First-principles data

formula & symmetry & case & theory & remark & result & observed \\
\hline
Al₆PAs₃Sb₂ & P-4m2, no. 115 & - & PET-OMat-S (machine-learned potential) & without LO-TO splitting & highest phonon wavenumber at q = 0 (without LO–TO splitting) 394 cm^-1 & - \\
Ca₄OS₃ & Pmn2₁, no. 31 & sheared by +1.2% between the [100] and [010] axes & BEEF-vdW & - & energy difference ΔE with respect to the unstrained lattice 0.047 meV/atom; shearing stress (τ) 0.049 GPa & - \\
MgSe & P4₂/mnm, no. 136 & - & r²SCAN0 & - & calculated band gap 4.67 eV & MgSe (zinc blende, F-43m): band gap = 4.05 eV (300 K) \\
LaRuGe & P6₃/mmc, no. 194 & - & GGA-PBEsol & - & ab-plane electron-phonon resistivity at 300 K 50.44 μΩ cm; c-axis ρe-ph at 300 K 68.58 μΩ cm; λ 0.667; average distance an electron travels between collisions at 300 K 3.038 nm & - \\